First-principles data

HISS predicts that hydrogen interstitial near the heterointerface of an amorphous Hf0.5Zr0.5O2 film on amorphous SiO2 (1.3 Å deep in the amorphous SiO2 measured from interface #1, number of bonds: 1 to O for charge +1 e, 1 to Si for charge -1 e) (remark: one site in one model; its depth differs with its charge; the same calculation in HSE06 missed its lab check) has a (+1/-1) charge transition level above the VBM of amorphous Hf0.5Zr0.5O2 of 4.39 eV.